Simulation summary

1. Fe5O8 (space group C2/m), (100) surface, 4.8 Å film: HSE12s max. atomic spin moment ms 3.757 μB
2. GdKTe4 (space group P4/nbm): PBEsol max. atomic spin moment ms 6.960 μB